Simulation summary

formula	space group	experiment	functional	result
Ta3SiC	Cmcm	-	r²SCAN	density 13.67 g/cm3; energy relative to the most stable decomposition products 12 meV/atom; cohesive energy 7.91 eV/atom; density of states at the Fermi level 0.40 per eV per atom
CaPb4Se5	I4/m	-	r²SCAN+rVV10	density 7.37 g/cm3; energy relative to the most stable decomposition products 9 meV/atom; cohesive energy 3.79 eV/atom
FeIrCl6	P-31m	-	r²SCAN+U+rVV10	density 4.06 g/cm3; energy relative to the most stable decomposition products 44 meV/atom
MgNbF6	Fm-3m	-	r²SCAN	density 3.09 g/cm3; energy relative to the most stable decomposition products 17 meV/atom; cohesive energy 5.15 eV/atom
SiO2N	Imma	-	r²SCAN	density 2.16 g/cm3; energy relative to the most stable decomposition products 16 meV/atom; cohesive energy 6.04 eV/atom
CaTiSi2O6	C2/c	-	r²SCAN	density 3.50 g/cm3; energy relative to the most stable decomposition products 102 meV/atom; cohesive energy 6.34 eV/atom
AgBaYSe3	Cmcm	-	GGA-PBE	density 5.75 g/cm3; energy relative to the most stable decomposition products -23 meV/atom; cohesive energy 4.31 eV/atom
ScTiN2	R-3m	-	GGA-PBE	density 4.83 g/cm3; energy relative to the most stable decomposition products -9 meV/atom; cohesive energy 6.81 eV/atom; density of states at the Fermi level 0.34 per eV per atom
Fe3Sc3Ga2Se12	P6_3	-	r²SCAN	density 4.62 g/cm3; cohesive energy 4.08 eV/atom; density of states at the Fermi level 0.326 per eV per atom
rubidium auride oxide	R-3c	-	r²SCAN	density 4.68 g/cm3; energy relative to the most stable decomposition products 11 meV/atom; cohesive energy 2.45 eV/atom
H3B7O9	R3	-	GGA-PBE	density 0.70 g/cm3; energy relative to the most stable decomposition products 21 meV/atom; cohesive energy 6.00 eV/atom
CdSnBi	R-3m	-	r²SCAN	density 6.72 g/cm3; energy relative to the most stable decomposition products 61 meV/atom; cohesive energy 2.14 eV/atom; density of states at the Fermi level 0.14 per eV per atom
Ba2CuPdO4	P21/m	-	r²SCAN	density 6.24 g/cm3; energy relative to the most stable decomposition products 29 meV/atom; cohesive energy 4.74 eV/atom
NbFe2P2	I4/mmm	-	GGA-PBEsol	density 7.44 g/cm3; density of states at the Fermi level 0.40 per eV per atom
Mn6AgZnC2	Fm-3m	-	r²SCAN	density 6.79 g/cm3; cohesive energy 3.97 eV/atom; density of states at the Fermi level 0.303 per eV per atom
LiZnInP2	P-4m2	-	r²SCAN	density 4.22 g/cm3; energy relative to the most stable decomposition products 22 meV/atom; cohesive energy 2.97 eV/atom
NbMnNiBe3	R3m	-	r²SCAN	density 6.03 g/cm3; energy relative to the most stable decomposition products 30 meV/atom; cohesive energy 4.57 eV/atom; density of states at the Fermi level 0.49 per eV per atom
SnBr2	Pnma	density = 4.923 g/cm³	vdW-DF-cx	density 5.22 g/cm3; energy relative to the most stable decomposition products 7 meV/atom
M'-type ytterbium orthotantalate	-	-	r²SCAN	density 9.73 g/cm3; energy relative to the most stable decomposition products -57 meV/atom; cohesive energy 6.92 eV/atom
Na2NiCo2S4	C2/m	-	r²SCAN+rVV10	density 3.41 g/cm3; energy relative to the most stable decomposition products 131 meV/atom; cohesive energy 3.91 eV/atom
LaRu3Ge2	P6/mmm	-	r²SCAN	density 9.22 g/cm3; energy relative to the most stable decomposition products 151 meV/atom; density of states at the Fermi level 0.70 per eV per atom
TaSe2Cl2	C2/m	-	r²SCAN+rVV10	density 5.86 g/cm3; energy relative to the most stable decomposition products 57 meV/atom; cohesive energy 4.38 eV/atom
strontium mononitride	Immm	-	r²SCAN	density 4.67 g/cm3; energy relative to the most stable decomposition products 155 meV/atom; cohesive energy 3.82 eV/atom
CrSeCl	Pnma	-	GGA-PBE	density 4.21 g/cm3; energy relative to the most stable decomposition products 30 meV/atom; cohesive energy 3.51 eV/atom